Compound, Symmetry, Case, Method, Remark, Result
Mn4N3, I4/mmm, (100) surface, r2SCAN, "on (100), O next to Mn, H to Mn and N", dissociation barrier of adsorbed H2O (r2SCAN) 0.55 eV; energy barrier for dissociating gaseous H2O on the surface (r²SCAN) 0.12 eV; r2SCAN transition-state energy for H2O dissociation 0.123 eV
orthorhombic Hf3BN2, "Immm, orthorhombic", isolated Al solute atom, PBEsol, -, Hf-site substitutional solution enthalpy of Al 2.47 eV; ΔH_sol(Al on Hf site) at saturation 3.21 eV; volume change per Al atom substituting for Hf -2.8 Å^3
hexagonal BaCa3, "P6_3/mmc, hexagonal", -, r2SCAN+rVV10, -, elongation of the equilibrium crystal shape 1.03; flatness of the crystal's equilibrium form 1; fractional area of the dominant set of symmetry-equivalent faces on the Wulff polyhedron 47 %; mean surface energy of the equilibrium morphology 0.51 J m-2; 5 nm particle formation energy 0.185 eV atom⁻¹; equilibrium crystal shape (ECS) sphericity Ψ 0.96
α-As2Se3, -, -, r2SCAN+rVV10, -, magnetic moment per atom 0.00 μB per atom
orthorhombic CsCeZnTe3, "Cmcm, orthorhombic", -, r2SCAN+rVV10, -, cell volume per atom 37.6 Å³ per atom
monoclinic Co2In2GeO8, "C2/m, monoclinic", -, r2SCAN, -, B0 201 GPa
orthorhombic Zr2TiN, "Immm, orthorhombic", (105) surface plane, r2SCAN, -, work function Φ 3.18 eV
orthorhombic PtGeSe, "Pca2_1, orthorhombic", -, HSE06, -, calculated smallest direct gap 1.54 eV; calculated SOC-corrected band gap 0.91 eV